Crystal  Symmetry  measured  Theory  Remark  Result
orthorhombic YScN<sub>2</sub>  Pmmn, no. 59  -  PET-MAD-S 1.6 (machine-learned potential)  -  Voigt–Reuss–Hill shear modulus 133.8 GPa; polycrystalline Young's modulus (Hill) 315.1 GPa; ν (Hill average) 0.178; polycrystalline longitudinal sound velocity 8.140 km s⁻¹; polycrystalline shear wave velocity 5.095 km s⁻¹; θ<sub>D</sub> from the mean sound velocity 709.8 K
rhombohedral Ca<sub>3</sub>La<sub>3</sub>Cd<sub>2</sub>  R-3m, no. 166  -  SevenNet-l3i5 (machine-learned potential)  -  Voigt–Reuss–Hill shear modulus 11.19 GPa; polycrystalline Young's modulus (Hill) 29.04 GPa; elastic tensor component C<sub>11</sub> 43.34 GPa; elastic tensor component C<sub>12</sub> 17.54 GPa; elastic tensor component C<sub>13</sub> 12.86 GPa; elastic tensor component C<sub>33</sub> 41.97 GPa
cubic Fe<sub>4</sub>Co<sub>3</sub>NiAl<sub>8</sub>  Pm-3m, no. 221  -  EAM (force field)  -  Voigt–Reuss–Hill shear modulus 38.56 GPa; polycrystalline Young's modulus (Hill) 104.0 GPa; maximum phonon frequency at Γ (simulation cell) 343.6 cm-1; formation energy referenced to the Fm-3m phases of FeNiAl<sub>2</sub> and FeCoAl<sub>2</sub> 0.111 meV/atom; ν (Hill average) 0.349; polycrystalline longitudinal sound velocity 5.599 km s⁻¹
monoclinic Na<sub>2</sub>Bi<sub>2</sub>S<sub>3</sub>Te  Cm, no. 8  -  PET-MAD-S 1.6 (machine-learned potential)  -  Voigt–Reuss–Hill shear modulus 21.99 GPa; polycrystalline Young's modulus (Hill) 54.51 GPa; ν (Hill average) 0.240; polycrystalline longitudinal sound velocity 3.427 km s⁻¹; polycrystalline shear wave velocity 2.005 km s⁻¹; θ<sub>D</sub> from the mean sound velocity 223.2 K
monoclinic Ca<sub>4</sub>SnPbO<sub>8</sub>  P2/m, no. 10  -  MACE-MPA-0 (machine-learned potential)  -  Voigt–Reuss–Hill shear modulus 55.42 GPa; polycrystalline Young's modulus (Hill) 142.6 GPa; maximum phonon frequency at Γ (simulation cell) 557.2 cm-1; formation energy referenced to the Pbam phases of Ca<sub>2</sub>PbO<sub>4</sub> and Ca<sub>2</sub>SnO<sub>4</sub> 3.440 meV/atom; ν (Hill average) 0.287; polycrystalline longitudinal sound velocity 5.954 km s⁻¹
orthorhombic Sn<sub>2</sub>Si<sub>3</sub>Ge<sub>5</sub>  Imm2, no. 44  -  PET-OMat-S (machine-learned potential)  -  Voigt–Reuss–Hill shear modulus 40.11 GPa; polycrystalline Young's modulus (Hill) 97.73 GPa; ν (Hill average) 0.218; Vickers hardness H<sub>V</sub> from an empirical formula 6.056 GPa
MnFe2Co  P4mm  -  MEAM (force field)  -  Voigt–Reuss–Hill shear modulus 64.43 GPa; polycrystalline Young's modulus (Hill) 172.5 GPa; elastic tensor component C<sub>11</sub> 207.5 GPa; elastic tensor component C<sub>12</sub> 167.6 GPa; elastic tensor component C<sub>13</sub> 152.3 GPa; elastic tensor component C<sub>33</sub> 241.3 GPa
orthorhombic HfZrTiSiO<sub>8</sub>  Imm2, no. 44  -  MACE-MPA-0 (machine-learned potential)  -  Voigt–Reuss–Hill shear modulus 94.66 GPa; polycrystalline Young's modulus (Hill) 244.7 GPa; maximum phonon frequency at Γ (simulation cell) 800.8 cm-1; ν (Hill average) 0.292; polycrystalline longitudinal sound velocity 7.404 km s⁻¹; polycrystalline shear wave velocity 4.010 km s⁻¹
hexagonal Ni<sub>2</sub>AsBi  P-6m2, no. 187  -  PET-OMat-S (machine-learned potential)  -  Voigt–Reuss–Hill shear modulus 27.89 GPa; polycrystalline Young's modulus (Hill) 76.95 GPa; elastic tensor component C<sub>11</sub> 145.0 GPa; elastic tensor component C<sub>12</sub> 81.95 GPa; elastic tensor component C<sub>13</sub> 92.70 GPa; elastic tensor component C<sub>33</sub> 133.7 GPa
orthorhombic AlNbO<sub>4</sub>  Pnc2, no. 30  -  MACE-MPA-0+D3(BJ) (machine-learned potential)  -  Voigt–Reuss–Hill shear modulus 72.13 GPa; polycrystalline Young's modulus (Hill) 191.0 GPa
rhombohedral In<sub>2</sub>PSb  R-3m, no. 166  -  PET-OMAD-S (machine-learned potential)  -  Voigt–Reuss–Hill shear modulus 22.95 GPa; polycrystalline Young's modulus (Hill) 61.16 GPa; elastic tensor component C<sub>11</sub> 98.20 GPa; elastic tensor component C<sub>12</sub> 42.45 GPa; elastic tensor component C<sub>13</sub> 46.55 GPa; elastic tensor component C<sub>33</sub> 81.66 GPa
tetragonal In<sub>4</sub>Sb<sub>2</sub>AsP  P-42m, no. 111  -  PBE  doubtful  Voigt–Reuss–Hill shear modulus 19.51 GPa; polycrystalline Young's modulus (Hill) 51.13 GPa; ν (Hill average) 0.310; Vickers hardness H<sub>V</sub> from an empirical formula 2.946 GPa; polycrystalline longitudinal sound velocity 3.667 km s⁻¹; polycrystalline shear wave velocity 1.923 km s⁻¹
rhombohedral Cd<sub>3</sub>HgSTe<sub>3</sub>  R3m, no. 160  -  Stillinger-Weber (force field)  -  Voigt–Reuss–Hill shear modulus 21.23 GPa; polycrystalline Young's modulus (Hill) 55.29 GPa; elastic tensor component C<sub>11</sub> 76.68 GPa; elastic tensor component C<sub>12</sub> 31.77 GPa; elastic tensor component C<sub>13</sub> 30.40 GPa; elastic tensor component C<sub>33</sub> 81.02 GPa
tetragonal Nb<sub>2</sub>VCN<sub>2</sub>  I4/mmm, no. 139  -  PET-OMat-S (machine-learned potential)  -  Voigt–Reuss–Hill shear modulus 130.0 GPa; polycrystalline Young's modulus (Hill) 334.6 GPa; elastic tensor component C<sub>11</sub> 484.3 GPa; elastic tensor component C<sub>12</sub> 270.7 GPa; elastic tensor component C<sub>13</sub> 116.5 GPa; elastic tensor component C<sub>33</sub> 422.1 GPa
ferroelectric LiNbO<sub>3</sub>  -  shear modulus 68 GPa, Young's modulus 170 GPa, C11 201.8 GPa (single crystal, congruent composition), C12 53 GPa (single crystal), C13 75 GPa (single crystal, constant field), C33 242.4 GPa (single crystal)  PBEsol  -  Voigt–Reuss–Hill shear modulus 65.15 GPa; polycrystalline Young's modulus (Hill) 164.2 GPa; elastic tensor component C<sub>11</sub> 198.9 GPa; elastic tensor component C<sub>12</sub> 60.66 GPa; elastic tensor component C<sub>13</sub> 69.14 GPa; elastic tensor component C<sub>33</sub> 233.6 GPa
Pt  -  shear modulus 61 GPa (polycrystal, 291 K, pure, cast), Young's modulus 170 GPa (fcc), C11 346.7 GPa (single crystal, 300 K), C12 251 GPa (fcc), C44 76.5 GPa (fcc), Poisson's ratio 0.387 (polycrystal, 291 K, cast)  PET-OMAD-S (machine-learned potential)  -  Voigt–Reuss–Hill shear modulus 39.66 GPa; polycrystalline Young's modulus (Hill) 113.3 GPa; elastic tensor component C<sub>11</sub> 296.9 GPa; elastic tensor component C<sub>12</sub> 246.9 GPa; elastic tensor component C<sub>44</sub> 54.09 GPa; ν (Hill average) 0.428